Simulation summary

Compound  Space group  System  Theory  Remark  Result
MnNi$_{3}$Se$_{6}$  #148  -  GGA-PBEsol  -  magnetic moment 0.22 μB/atom
RbAgF$_{2}$ (11$\bar{2}$0) surface  #166  d$_{slab}$ = 12.3 Å  HSE06  -  calculated smallest direct gap 4.159 eV
Zr$_{4}$Co$_{3}$NiGe$_{4}$  #121  -  GGA-PBEsol  -  calculated band gap 0.00 eV
KTO (KTaO$_{3}$)  #12  neutral point defect Li$_\text{i}$, simulation box of 30 atoms  GGA-PBEsol  -  net spin moment of the cell 0.997 μB
Ca2PbBr6  P-31m  (10-10) surface, 12.6 Å film  HSE06  -  calculated band gap 4.64 eV
L12 TmAl$_{3}$ (111) surface  -  d$_{slab}$ = 4.8 Å  GGA-PBEsol  -  mean distance to the nearest neighbour 2.826 Å; distance between the film's outermost nuclei 3.310 Å; shortest distance between two atoms 2.765 Å
alpha-Sr2VO4  I4/mmm  Mn substituting for V, 1 in 5  HISS  -  net spin moment of the cell 7 μB; largest spin moment on one atom 2.768 μB
HfFeGe  #139  -  PET-OMat-S (machine-learned potential)  -  volume 15.8 Å³/atom
TiMnTe4  P-3m1  Nb substituting for Ti, 1 in 4  r2SCAN+rVV10  doubtful  net spin moment of the cell 12.41 μB
ZnPSeS2  -  neutral Se-on-S antisite in a sheet, 30-atom cell, from the pure elements  r²SCAN  -  formation energy 0.30 eV
Ru$_{2}$B$_{3}$  #194  point defect Se$_\text{B}$ (6-fold site), 1 in every 24 substituted  HSE06  -  substitution energy 4.14 eV
Sc2Pt4SiGe  Amm2  -  HSE06  -  volume 16.2 Å³/atom